Computed values

As on Ga's site near the interface of Al2O3 on As-terminated In0.5Ga0.5As(001), 8.4 Å into the In0.5Ga0.5As from interface 2, the lower As-terminated (001) face of In0.5Ga0.5As against Al2O3, at a site bonded to 4 As | HSE06 hybrid DFT (remark: one site in one model; this method missed its lab check) | vertical level above valence band of In0.5Ga0.5As (charge +2 to +1) 0.35 eV | relaxation energy after the vertical transition (charge +2 to +1) 0.17 eV | vertical level above valence band of In0.5Ga0.5As (charge +1 to +2) 0.01 eV | relaxation energy after the vertical transition (charge +1 to +2) 0.18 eV | mass-weighted displacement ΔQ between the charge states (+2/+1) 2.3 amu^½ Å